DFT results

gallium arsenide, complex formed by an As-on-Ga antisite defect and a Ga monovacancy (AsGa–VGa), charge -2, spin 1/2, about Cs symmetry, nucleus: As with 4 As at 2.50 to 2.58 Å, part of the defect, 2.58 Å from the atom with the most spin by HSE06 -> quadrupole coupling eQVzz/h of ⁷⁵As -64.7 MHz, field-gradient asymmetry η 0.12, net spin on the atom (in its Voronoi cell) 0.067 electrons, net s spin on the atom (in its PAW sphere) 0.101 electrons, net p spin on the atom (in its PAW sphere) -0.020 electrons, net d spin on the atom (in its PAW sphere) 0.001 electrons